Computed values

Compound, Symmetry, Theory, Shear modulus [GPa], Young's modulus [GPa]
CaNi2Ge, P63/mmc, r²SCAN, 41, 105
Li4Ni3Ti3Sb2O16, P1, r2SCAN+U, 64, 163